Computed values

[DFT (r2SCAN)] InGaZnO4 in the amorphous state, In atom (bonded to 5 O; 3.47 Å from the defect) at interstitial H (charge -1; as H on metal; nearest metals Ga at 1.6 Å, Ga at 2.1 Å, Zn at 3.3 Å, In at 3.3 Å and Ga at 3.3 Å) (remark: not checked against measurements; a learned potential made the glass; usually not the lowest form at this charge; without the cell's charged background, about 0.2 eV higher per unit of positive charge; with the core hole its sign may differ): In 1s binding energy shift without final-state effects, relative to the In average in the defect-free film = -0.34 eV, initial-state In 1s core-level shift (CLS) from the same atom's binding energy in the pristine structure = -0.27 eV